First-principles data

In3GaAlSb5 (Cm) (-3% (100) biaxial strain) was studied in GGA-PBE, where its energy relative to the unstrained cell equals 16.18 meV/atom and its mean in-plane stress, positive in tension equals -2.611 GPa.
Within PET-OMAD-S (machine-learned potential), CdSc$_6$B$_2$Sb (#123) (+3.6% uniaxial strain along [001]) is found to have an energy relative to the unstrained cell of 12.20 meV/atom and a uniaxial stress, positive in tension of 5.470 GPa.
ZnHg$_6$SeTe$_6$ (#160) (+1% uniaxial strain along [0001]) was studied in Stillinger-Weber (force field), where its energy relative to the unstrained cell equals 0.522 meV/atom and its uniaxial stress, positive in tension equals 0.521 GPa.
AlInTe$_2$ (#166) (+2.4% uniaxial strain along [11-20], other dimensions held) was studied in PET-MAD-S 1.6 (machine-learned potential), where its energy relative to the unstrained cell equals 3.732 meV/atom and its uniaxial stress, positive in tension equals 1.694 GPa.
Ga$_4$ZnCdO$_8$ (#216) (+1.2% uniaxial strain along [110]) was studied in GGA-PBEsol, where its energy relative to the unstrained cell equals 0.811 meV/atom and its uniaxial stress, positive in tension equals 2.105 GPa.
Within r2SCAN meta-GGA, MoW$_3$O$_{12}$ (#123) (+2.4% biaxial strain in the (110) plane, other dimensions held) is found to have an energy relative to the unstrained cell of 26.19 meV/atom and a mean in-plane stress, positive in tension of 12.42 GPa.
Mo$_3$WSe$_8$ (#25) (-2.4% biaxial strain in the (010) plane) was studied in GFN1-xTB (tight binding) (remark: doubtful: it relaxed to a cell whose proportions differ from the given one's by over 8%), where its energy relative to the unstrained cell equals 12.20 meV/atom and its mean in-plane stress, positive in tension equals -4.283 GPa.
AlGa$_4$InSb$_6$ (#8) (+1.5% biaxial strain in the (001) plane) was studied in DFT-LDA, where its energy relative to the unstrained cell equals 3.719 meV/atom and its mean in-plane stress, positive in tension equals 1.380 GPa.
Al4P2AsSb (Pmm2) (-2% uniaxial strain along [010]) was studied in GGA-PBEsol, where its energy relative to the unstrained cell equals 3.200 meV/atom and its uniaxial stress, positive in tension equals -2.208 GPa.
rock-salt YN (#225) (+1.6% biaxial strain in the (001) plane, other dimensions held) was studied in r2SCAN meta-GGA, where its energy relative to the unstrained cell equals 8.943 meV/atom and its mean in-plane stress, positive in tension equals 6.114 GPa.
Within r2SCAN meta-GGA, Al$_2$GaScN$_4$ (#6) (+4.5% biaxial strain in the (010) plane) is found to have an energy relative to the unstrained cell of 51.83 meV/atom and a mean in-plane stress, positive in tension of 15.42 GPa.
Within MACE-MPA-0+D3(BJ) (machine-learned potential), rutile ZnF$_2$ (+1.6% uniaxial strain along [100], other dimensions held) is found to have an energy relative to the unstrained cell of 1.183 meV/atom and a uniaxial stress, positive in tension of 1.928 GPa.
Within PET-OMAD-S (machine-learned potential), AuSbTe$_2$ (#160) (-4.5% biaxial strain in the (11-20) plane) is found to have an energy relative to the unstrained cell of 32.90 meV/atom and a mean in-plane stress, positive in tension of -4.800 GPa.
InGa3Se3S (P3m1) (+2% biaxial strain in the (0001) plane, other dimensions held) was studied in vdW-DF-cx, where its energy relative to the unstrained cell equals 6.381 meV/atom and its mean in-plane stress, positive in tension equals 1.950 GPa.
Within GGA-PBE, LiZnSb (P4/nmm) (+1.5% biaxial strain in the (100) plane) is found to have an energy relative to the unstrained cell of 1.418 meV/atom.
Within GFN1-xTB (tight binding), AlGa$_2$In$_2$P$_5$ (#160) (-2.4% biaxial strain in the (0001) plane) is found to have an energy relative to the unstrained cell of 11.95 meV/atom and a mean in-plane stress, positive in tension of -3.494 GPa.
CsI (#225) (+1.5% biaxial strain in the (001) plane) was studied in PET-MAD-S 1.6 (machine-learned potential), where its energy relative to the unstrained cell equals 1.823 meV/atom and its mean in-plane stress, positive in tension equals 0.316 GPa.
Ga3AlO6 (R3) (-1% biaxial strain in the (0001) plane) was studied in MACE-MPA-0 (machine-learned potential), where its energy relative to the unstrained cell equals 2.835 meV/atom and its mean in-plane stress, positive in tension equals -4.783 GPa.
AlInPAs (#25) (+3.6% shear strain between [100] and [010]) was studied in CHGNet 0.3.0 (machine-learned potential), where its energy relative to the unstrained cell equals 0.348 meV/atom and its shear stress equals 0.147 GPa.
FeHgBa$_2$S$_4$ (#123) (+1% biaxial strain in the (110) plane) was studied in SevenNet-l3i5 (machine-learned potential), where its energy relative to the unstrained cell equals 1.394 meV/atom and its mean in-plane stress, positive in tension equals 0.738 GPa.
AlB3N4 (Pm) (+1.8% shear strain between [100] and [010]) was studied in PET-MAD-S 1.6 (machine-learned potential), where its energy relative to the unstrained cell equals 1.813 meV/atom and its shear stress equals 4.165 GPa.
Si$_7$C (#215) (+3.6% shear strain between [110] and [001]) was studied in Tersoff (force field), where its energy relative to the unstrained cell equals 5.367 meV/atom and its shear stress equals 2.777 GPa.
NbV$_2$TiSi$_8$ (#25) (+2% biaxial strain in the (001) plane, other dimensions held) was studied in r2SCAN meta-GGA (remark: doubtful), where its energy relative to the unstrained cell equals 13.78 meV/atom.
AlSc$_2$N$_3$ (#15) (+0.5% biaxial strain in the (100) plane) was studied in PET-MAD-S 1.6 (machine-learned potential), where its energy relative to the unstrained cell equals 0.875 meV/atom and its mean in-plane stress, positive in tension equals 2.593 GPa.
SnSi$_5$C$_6$ (#156) (+0.75% biaxial strain in the (10-10) plane) was studied in GGA-PBEsol, where its energy relative to the unstrained cell equals 1.872 meV/atom and its mean in-plane stress, positive in tension equals 3.602 GPa.
Within DFT-LDA, ScSnGeSbSe5 (P3m1) (-1% biaxial strain in the (0001) plane) (remark: doubtful: it includes the strain energy of another functional's geometry) is found to have an energy relative to the unstrained cell of -8.787 meV/atom.
zinc-blende GaSb (-1% biaxial strain in the (001) plane) was studied in RPBE+D3, where its energy relative to the unstrained cell equals 1.477 meV/atom and its mean in-plane stress, positive in tension equals -0.807 GPa.
CuCaP (#194) (-1.5% uniaxial strain along [0001]) was studied in r2SCAN meta-GGA, where its energy relative to the unstrained cell equals 1.186 meV/atom and its uniaxial stress, positive in tension equals -1.466 GPa.
NiPtSi$_2$ (#31) (-3% biaxial strain in the (001) plane) was studied in PET-MAD-S 1.6 (machine-learned potential), where its energy relative to the unstrained cell equals 19.07 meV/atom and its mean in-plane stress, positive in tension equals -7.818 GPa.
Within PET-OMat-S (machine-learned potential), BaB$_6$ (#221) (+3% biaxial strain in the (111) plane) is found to have an energy relative to the unstrained cell of 17.97 meV/atom and a mean in-plane stress, positive in tension of 8.499 GPa.
Within PET-OMat-S (machine-learned potential), FeNi (#12) (-0.75% biaxial strain in the (100) plane) is found to have an energy relative to the unstrained cell of 1.491 meV/atom and a mean in-plane stress, positive in tension of -2.818 GPa.
Within AM05, Cd$_5$S$_2$SeTe$_2$ (#119) (+1.2% uniaxial strain along [001]) is found to have an energy relative to the unstrained cell of 0.320 meV/atom and a uniaxial stress, positive in tension of 0.295 GPa.